DFT results

## (Sc, P) co-doped rutile TiO$_{2}$ with 1 Sc and 1 P on Ti sites in 16 formula units, lowest-total-energy arrangement found, relaxed lattice and positions, Fmm2
r²SCAN+rVV10 results
remark: not checked against measurements
VBM O fraction: 0.97
Ti-projected weight of the conduction band edge: 0.95
O-projected weight of the conduction band edge: 0.05

## Ruddlesden-Popper Sr4Ti3O10 with 1 La for Sr and 1 Na for Sr in 2 formula units, lowest arrangement found, stress-free, space group P1
r²SCAN+rVV10 results
remark: not checked against measurements; the Ruddlesden-Popper cell can't hold tilts that may lower it
VBM O fraction: 0.97
Ti-projected weight of the conduction band edge: 0.95

## anatase TiO$_{2}$/ZrO$_{2}$ (001) superlattice, C2/c symmetry, alternating blocks of 2 and 1 cation planes, mechanically free
r²SCAN+rVV10 results
remark: not checked against measurements
VBM O fraction: 0.97
Ti-projected weight of the conduction band edge: 0.92
O-projected weight of the conduction band edge: 0.07

## anatase TiO$_{2}$ supercell of 12 formula units with 2 Mg and 4 Sb substituting for Ti, stress-free P-1 cell, most stable atomic arrangement found
r²SCAN+rVV10 results
remark: not checked against measurements
VBM O fraction: 0.97
Ti-projected weight of the conduction band edge: 0.89
O-projected weight of the conduction band edge: 0.09